DFT results

Formula & Symmetry & System & Method & Remark & Migration energy for three-dimensional diffusion [eV] & E$_{saddle}$,max (solute hops) − E$_{min}$ (solute–vacancy pair) [eV] \\
\hline
OsAl & No. 221 & rhenium diffusion via vacancies, Al-site substitutional–vacancy pair, vacancy also on the Al site & RPBE on r2SCAN geometries & not checked against measurements; activation energies built on it missed their lab check & 5.02 & 5.02 \\